reaction Mo((CH3)3CN)2(N(CH3)2)2* → Mo((CH3)3CN)(N(CH3)2)2* + (CH3)3CN* on Mo(110) precovered with 4.6 NH per nm², 1.75 nm² cell | RPBE//rev-vdW-DF2 (remark: the reactant is unbound in this method, so this means little) | activation energy (Ea) relative to the adsorbed reactant state: 0.46 eV
bare Ge(001)-2×1 surface, reaction Sb (second layer) + Ge (top layer) → Sb (top layer) + Ge (second layer) (direct exchange between the top two layers; the two bonded atoms swap places directly, with no adatom or vacancy to help), 2.56 nm² cell | transition-state theory on RPBE//r²SCAN+rVV10 (remark: not checked against measurements; a bare dimer is flat rather than buckled in some state; the reference surface relaxed to a lower form) | log k (base 10, s⁻¹), 300 °C: 6.5 | log k (base 10, s⁻¹), 400 °C: 7.5 | log k (base 10, s⁻¹), 500 °C: 8.3
bare Rh(111), O atom (bonded to C, and to Rh of the surface; accepting an H bond from O) of intact adsorbed hexafluoroacetylacetone (enol), coverage 1.01 per nm² | PBEsol ΔSCF on r²SCAN+rVV10 geometries (remark: its lab check passed, but had no case like this) | O 1s core-level binding energy relative to EF (calibrated against one experimental peak): 530.58 eV
gaseous SiH(NMe2)⁺, doublet, cation of: (dimethylamido)hydridosilicon | ωB97X-D3(BJ) | charge on the Si atom from Hirshfeld population analysis (HPA): 0.69 e | charge from Hirshfeld population analysis on the lone H bound to the central Si: 0.03 e | Hirshfeld group charge q(NMe₂): 0.28 e | Hirshfeld spin population on the Si atom: 0.80 | spin population (Hirshfeld) of the terminal hydrogen attached to the central silicon: 0.13 | Hirshfeld ρ_spin(NMe₂): 0.07